Computed values

We ran PBEsol on HSE06 geometries on C on O's site next to Ca on Al's site in alpha-Al2O3 [R-3c] (charge -1, spin 1, about C1 symmetry, nucleus: Al with 5 O at 1.86 to 2.01 Å and 1 C at 1.94 Å, 1.94 Å from the atom with the most spin) and found that its ²⁷Al C$_Q$ is -9.67 MHz and its Voronoi atomic spin population ρ is 0.052 electrons.
When the Pt interstitial in rhombohedral LiNbO$_3$ [R3c] is calculated with HSE06, the nearest-neighbor Pt-O distance (charge state -2) is 1.92 Å.
We ran ωB97X-D3(BJ) on gas-phase ligand exchange between PtH(CH$_3$)(CO)$_2$ and AlH$_3$ to form PtH$_2$(CO)$_2$ and AlH$_2$(CH$_3$) and found that its distance between the Pt and C atoms of the reacting bond in the first reactant is 2.09 Å, its Pt-C Mayer BO (reacting bond, reactant 1) is 0.86, its q$_{Hirshfeld}$(Pt) in the first reactant is 0.19 e, its length of the reacting Al–H bond in the second reactant is 1.59 Å, its MBO(Al–H) for the reacting bond in the second reactant is 0.95 and its net atomic charge of Al in the second reactant from Hirshfeld analysis is 0.49 e.
We ran r2SCAN ΔSCF on HSE06 geometries on a C atom (bonded to 2 H at 1.08 to 1.09 Å and 2 Si at 1.95 to 1.98 Å; bonded to the added H; 0.7 Å into the amorphous SiO2 from the interface at the Si face (0001) of 4H-SiC) at interstitial H (charge 0; spin moment 1 μB; 1.2 Å into the amorphous SiO2 from the interface at the Si face (0001) of 4H-SiC) in a stack of SiO$_2$/4H-SiC structure with polar interfaces (remark: atoms' shifts narrowly missed their lab check; one small model of the interface; the mean of any spin-split line) and found that its defect-induced shift in the C 1s binding energy of the same atom is -0.14 eV.
We ran RPBE on Ru substituting for Cu at the Σ5 (310)[001] symmetric tilt grain boundary in fcc Cu (one Ru atom per 0.20 nm² of boundary, pulled along its normal at 0 K with the lateral lattice held, 40-site bicrystal 3.6 Å across at its narrowest with boundaries 12 Å apart) (remark: not checked against measurements; usually a few % past an instability) and found that its ideal tensile strength (maximum normal stress) is 14.1 GPa.
We ran r2SCAN+rVV10 on a Cd substitutional on Mo in 2H-MoTe$_2$ [P6$_3$/mmc] and found that its nearest-neighbor Cd-Te distance (charge state +2) is 2.83 Å and its off-centre displacement of the Cd atom at charge +2 is 0.41 Å.
When an isolated Rh atom on a single WS$_2$ layer is calculated with transition-state theory on PBEsol with r2SCAN+rVV10's prefactor (remark: the same calculation in r2SCAN+rVV10 missed its lab check on barriers), the hop frequency per pathway in the easiest direction at 25 °C is 0.0016 s⁻¹, the hop frequency per pathway in the easiest direction at 100 °C is 2.1 s⁻¹, the hop frequency per pathway in the easiest direction at 250 °C is 8000 s⁻¹ and the hop frequency per pathway in the easiest direction at 400 °C is 760000 s⁻¹.
We ran r2SCAN on HSE06 geometries on vanadium on a lattice site in Ge (at the measured lattice, charge -1, spin 1, about Td symmetry, nucleus: Ge with 4 Ge at 2.45 Å, 8.0 Å from the atom with the most spin, mean of 12 alike) and found that its Voronoi atomic spin population ρ is -0.003 electrons.
When an O atom (bonded to 3 Ga at 1.82 to 1.93 Å) (the lower in coupling of 2 such) in Ga$_2$O$_3$ in the amorphous phase (no defects, quench #8) is calculated with HSE06 on r2SCAN geometries (remark: such values missed their lab check; a learned potential made the glass; the sign means little, as η is near 1), the ¹⁷O QCC (C_Q) is 4.24 MHz.
We ran harmonic transition-state theory on optB88-vdW//rev-vdW-DF2 on CH$_3$CH$_2$I(a) → CH$_2$CH$_2$I(a) + H(a) on Ru(0001) precovered with 2.9 trimethylenemethane/nm² (1.02 nm² cell, tmm: trimethylenemethane) (remark: the same calculation in rev-vdW-DF2 missed its lab check on clean surfaces' barriers; an adsorbed state may be short-lived; further bonds break past the saddle) and found that its common logarithm of the rate constant of the back reaction in s⁻¹ per site, at 300 °C and unit coverages is 10.3.
We ran r2SCAN ΔSCF on r2SCAN+rVV10 geometries on an O atom (in C3H7O; bonded to C, and to 3 Mo of the surface) of reacted Ti(OiPr)4 (split into C9H21O3Ti (on Mo and O) and C3H7O (on Mo)) on Mo(110) slab with a p(2×1) array of O adatoms in threefold-coordinated hollows (½ monolayer) (at a coverage of 0.55/nm²) (remark: its lab check passed, but had no case like this; other products may be lower) and found that its E$_B$(O 1s) (E$_F$ = 0, calibrated to one experimental line) is 531.79 eV.
We ran LAK with a full core hole on r2SCAN geometries on a hydroxyl's O at interstitial H (charge +1) in amorphous InGaZnO$_4$ generated with a cooling rate of 3 K/ps (remark: such values missed their lab check; a learned potential made the glass; some sites include a lasting rearrangement of the glass) and found that its site-averaged oxygen K-edge X-ray absorption centroid shift (4 sites bonded to 1 indium and 1 gallium atoms, each referenced to the same atom without the defect) is 1.31 eV, its ΔE$_{centroid}$(O K-edge), defect minus pristine at the same atom, mean of 3 sites bonded to 1 In, 1 Ga and 1 Zn is 0.83 eV, its site-averaged oxygen K-edge X-ray absorption centroid shift (3 sites bonded to 1 indium and 1 zinc atoms, each referenced to the same atom without the defect) is 0.79 eV and its site-averaged oxygen K-edge X-ray absorption centroid shift (4 sites bonded to 1 indium and 2 zinc atoms, each referenced to the same atom without the defect) is 0.91 eV.
We ran LAK with a full core hole on r2SCAN geometries on an O atom (neighbours Zn at 2.00 Å (which has 4 O), In at 2.05 Å (5 O), In at 2.13 Å (6 O), Zn at 2.18 Å (5 O)) in In-Ga-Zn oxide (amorphous, 2:1:3 metal atomic ratio) (pristine, quenched model 6, 1 eV broadening, energies calibrated against the measured ZnO peak) (remark: not checked against measurements; a learned potential made the glass) and found that its O K-edge σ$_{abs}$ at peak 1 of 2 is 1.04 Mb and its maximum cross-section σ$_{max}$ of O K-edge absorption peak 2 of 2 is 1.17 Mb.
We ran RPBE on lateral Sn transport along the coincidence interface of the (111) face of Rh with the Si-terminated (111) face of 3C-SiC (coincidence-site match of 4:3 surface cells, θ = 30°, SiC strain 0.7%, 0.7%) (remark: the same calculation in r2SCAN missed its lab check; an idealized interface) and found that its energy of the segregated solute minus that at its most stable site in bulk Rh is -0.12 eV.
We ran rev-vdW-DF2//r2SCAN+rVV10 on a neutral In atom on Si's site in 2×1-reconstructed, hydrogen-passivated silicon (001) surface under −1.5% epitaxial strain (2.29 nm² supercell) (remark: r2SCAN+rVV10 missed its lab check) and found that its segregation energy from the ninth atomic layer to the top atomic layer (negative if favourable) is -0.47 eV, its energy to move the atom from the ninth to the second atomic layer, negative if favourable is -0.23 eV, its ΔE$_{seg}$, 9th-to-3rd-layer inter-row site, negative = favorable is -0.39 eV, its E$_{seg}$ from layer 9 to layer 3 under a dimer row, negative if favourable is 0.08 eV, its segregation energy from the ninth atomic layer to the fourth atomic layer (between the dimer rows), negative if favorable is -0.25 eV and its E$_{seg}$ from layer 9 to layer 4 under a dimer row, negative if favourable is 0.23 eV.
We ran RPBE//r2SCAN+rVV10 on the etch step *OH + *OH → *O + H2O(g) (H2O forming from OH and a neighbouring OH; once the site has reacted with 2 HCl) on SrTiO$_3$(001) (tetragonal phase, TiO$_2$ termination, no adsorbates) (1.21 nm² surface cell) (remark: not checked against measurements; a better way to the gas may need less; the initial surface may have a lower form) and found that its maximum energy climb along the path through desorption, from any state to a later one is 0.98 eV.
We ran G0W0@ωB97X-D3(BJ)//ωB97X-D3(BJ) on gaseous TiCl(NH2)3 (name: triamidochlorotitanium) (remark: not checked against measurements) and found that its ionisation energy of occupied level 7, counted from the highest, degenerate levels grouped is 23.4 eV and its ionisation energy of occupied level 8, counted from the highest, degenerate levels grouped is 26.0 eV.
We ran ωB97M-V/SMD//B3LYP-D4 with 12 explicit outer waters and a learned potential's vibrations on the aqueous conversion of [Sn(C2O4)2]²⁻ (pyramidal, with the ion at the apex, singlet, ligand bound by 4 carboxyl O) to [Sn(C2O4)2(H2O)]²⁻ (square pyramidal, singlet, ligand bound by 4 carboxyl O) (balanced by liquid water; ligand, in any protonation state: oxalate) (remark: not checked against measurements; unsure by about 10 kJ/mol) and found that its change in standard Gibbs free energy at 25 °C is 39.0 kJ/mol.
We ran r2SCAN+rVV10 on the band of the C-H stretch of CH2 bonded to C and N (the 3rd highest in wavenumber of 3 such; 2 modes per cell) at the reacting site after the step O-H* + SiMe3(NC4H8) → O-SiMe2(NC4H8)* + CH4 on (101) surface of α-cristobalite SiO$_2$ with 4.9 Q³ silanols/nm² (cell area 1.6 nm²) (remark: the product may have lower forms) and found that its average interatomic distance in the bonds that stretch is 1.101 Å and its Cartesian spring constant between the bonded atoms along the internuclear axis is 27.6 eV/Å².
When a C atom (in C2F3; bonded to 2 F and C, and to Si of the surface) of reacted hexafluorobutadiene (split into C2F3 (on N and Si), C2F2 (on N and Si) and F (on Si)) on bare (0001) face of beta-Si$_3$N$_4$ (at a coverage of 0.67/nm²) is calculated with r2SCAN+rVV10 (remark: the surface is metastable, as it has a lower form; other products may be lower), the minimum C–F bond length is 1.36 Å, the longest C–F bond is 1.37 Å, the carbon–carbon bond length is 1.53 Å, the C(adsorbate)-Si(surface) bond distance is 1.95 Å and the vertical offset Δz from the highest non-H atom of the pre-adsorption surface is 1.2 Å.
When Zr diffusion along the coincidence interface of Rh(111) with Al-terminated α-Al2O3(0001) (matched at 3:1 surface cells, rotated by 30°, Al2O3 strained by -2.2% and -2.2%) is calculated with RPBE (remark: the same calculation in r2SCAN missed its lab check; an idealized interface; the cell's two interfaces act on each other across the thin layer), the substitutional Zr energy relative to the most stable Zr site there is 0.00 eV.
We ran CCSD(T)//ωB97X-D3(BJ) on the gas-phase dissociative electron attachment e⁻ + GeCl3(SMe) → GeCl3 + SMe⁻ (remark: not checked against measurements) and found that its thermodynamic threshold (T = 0 K) is 1.33 eV.
When Ta on Zr's site next to a vacancy of O in monoclinic ZrO2 [P21/c] (in its lowest form at each charge) is calculated with HSE06 (remark: not checked against measurements), the formation enthalpy change ΔH$_f$ of the defect (q = -1, E$_F$ = E$_{VBM}$) at -1.5% hydrostatic volumetric strain is -73 meV, the formation enthalpy change ΔH$_f$ of the defect (q = -1, E$_F$ = E$_{VBM}$) at +1.5% hydrostatic volumetric strain is 85 meV, the formation energy at -2% (001) biaxial strain relative to the unstrained crystal, charge state -1, Fermi level at the valence band maximum is 62 meV, the formation energy at +2% (001) biaxial strain relative to the unstrained crystal, charge state -1, Fermi level at the valence band maximum is -79 meV, the ΔE^f (q = -1, E$_F$ = E$_v$, σ ∥ [100], ε = -1%) is 13 meV and the ΔE^f (q = -1, E$_F$ = E$_v$, σ ∥ [100], ε = +1%) is -15 meV.
We ran r2SCAN+rVV10 on rescaled rev-vdW-DF2 geometries on subsurface F interstitial in Al-terminated γ-TiAl(110) (indices of the four-atom cell, the most weakly bound atom of an adsorbed layer of 10.2 F atoms/nm² (7 per cell), with the others left on the surface, most stable site 2.15 to 5 Å deep) (remark: the same calculation in rev-vdW-DF2 missed its lab check on pure metals; the slab may have a lower magnetic state) and found that its ΔE relative to on-surface F is 2.60 eV.
We ran PBEsol on interstitial diffusion of O along the (111) twin boundary of MnP-type NiSi (remark: not checked against measurements) and found that its migration energy barrier in the [1-10] direction is 1.68 eV and its in-plane migration barrier perpendicular to [1-10] is 1.68 eV.
When a Si vacancy adjacent to a P substitutional on Si in ZrSiO$_4$ [I4$_1$/amd] (defect charge of -3) is calculated with r2SCAN, the Bader effective charge of an individual O atom at a distance of 3.3 Å from the defect center is -1.49 e, the Bader effective charge of an individual O atom at a distance of 3.5 Å from the defect center is -1.16 e, the average net Bader charge of 2 zirconium atoms at a distance of 3.7 Å from the defect centre is 2.67 e, the Bader effective charge of an individual Zr atom at a distance of 3.8 Å from the defect center is 2.71 e, the Bader effective charge of an individual Zr atom at a distance of 4.1 Å from the defect center is 2.74 e and the average net Bader charge of 2 oxygen atoms at a distance of 4.2 Å from the defect centre is -1.50 e.
When a C atom (bonded to 2 H, O and C) of intact adsorbed EtOH on bare Si0.5Ge0.5(100), with buckled dimers (p(2×2)) (coverage 0.82 per nm²) is calculated with r2SCAN ΔSCF on r2SCAN+rVV10 geometries (remark: one random arrangement of the alloy; less sure, as electrons probably drifted into a level that the hole pulls down), the C 1s binding energy (referenced to the vacuum level of the adsorbate-free surface, calibrated to one measured line) is 292.14 eV.
We ran r2SCAN+rVV10 on a surface O atom (bonded to Hf, and to Si of the adsorbate; accepting an H bond from O; level with the adsorbate-free surface's top heavy atom) beside reacted SiH3Cl (split into SiH3 (on O) and Cl (on Hf)) on amorphous HfO$_2$ with 6.7 OH groups/nm² (at a coverage of 0.84/nm²) (remark: one small patch, and a learned potential made the glass; other products may be lower) and found that its d_O-Hf is 2.11 Å, its O–Si(ads) bond length is 1.65 Å and its H···acceptor distance of the hydrogen bond accepted from O is 1.35 Å.
We ran r2SCAN+rVV10 on the removal of one surface atom as AgO(g) on O-covered Ag(111) at a coverage of 27.8 O atoms/nm², starting from the clean surface (0.86 nm² surface cell) (remark: not checked against measurements; a rebuilt layer, which a real surface needn't reach; an upper bound; the slab may be too thin) and found that its removal energy at the easiest site found, with any ligands taken from the surface is 4.78 eV.
When an O atom (bonded to 2 Ga and 1 Zn at 1.84 to 1.98 Å) in In-Ga-Zn oxide (amorphous, 1:3:2 metal atomic ratio) (no defects, quench #8) is calculated with HSE06 on r2SCAN geometries (remark: such values missed their lab check; a learned potential made the glass), the ¹⁷O QCC (C_Q) is 5.89 MHz.
We ran r2SCAN on r2SCAN+rVV10 geometries on a C atom (in CH3; bonded to 3 H, and to Si of the surface) of reacted AlHMe2 (split into CH4AlCl (with Cl from the slab, on Cl) and CH3 (on Si)) on (2×1)-reconstructed Si(100) surface with each dimer atom capped by one Cl (at a coverage of 0.85/nm²) (remark: other products may be lower) and found that its ground-state Bader charge of C is -0.71 e, its QTAIM charge of C in the presence of the core hole, including the hole's charge is -1.45 e and its ΔN$_{Bader}$ of the adsorbate (core-hole state minus ground state, overestimates charge transfer) is 0.34.
When the step in which adsorbed Ir(CH$_2$CHCH$_2$)$_3$ and adsorbed O react to give adsorbed Ir(CH$_2$CHCH$_2$)$_2$ and adsorbed CH$_2$CH(CH$_2$)O on Ir(100) is calculated with RPBE//rev-vdW-DF2 (remark: this method puts whole depositions too far uphill), the ΔE$_r$ (each adsorbed species calculated separately) is -2.88 eV.